We ran DD-PBE0 on HSE06 geometries on an O vacancy adjacent to Al on the La site (V_O–Al_La) in hexagonal lanthanum(III) oxide (charge -1, spin 1/2, on the O site with 4 La at a mean 2.39 Å, about Cs symmetry, nucleus: La with 6 O at 2.35 to 2.86 Å, 3.83 Å from the atom with the most spin) (remark: hardly checked against measurements for such a metal; the orbital term is left out, and may be large; the isotropic part lacks core polarization) and found that its isotropic part of the ¹³⁹La hyperfine tensor is 125 MHz and its anisotropic HF constant b of ¹³⁹La (defined by A∥ = a + 2b) is 6.16 MHz.